Compound  System  Theory  Remark  Quadrupole coupling C_Q of ¹¹⁵In [MHz]  Field-gradient asymmetry η
a-InGaZnO4 at a low density of 5.53 g/cm³  In atom (bonded to 5 O; 2.48 Å from the defect) at an O vacancy (charge +2; the missing O was bonded to 1 In, 1 Ga and 1 Zn; nearest metals Zn at 2.4 Å, In at 2.5 Å, Ga at 2.7 Å, Zn at 3.0 Å and In at 3.2 Å)  r²SCAN  such values missed their lab check, which had only other elements; a learned potential made the glass  -295  0.46